When molybdenum-site tungsten (site 2 of 4) in Mo2Ru3Co2 (#156) (8.33% W) is calculated with DFT-PBEsol, the DOS within ~0.4 eV of EF is 1.060 states/eV per atom, the electron spin polarization in an energy window around EF is -7.30 %, the total spin magnetic moment of the cell is 12.29 Bohr magnetons and the largest on-site spin moment is 1.563 Bohr magnetons.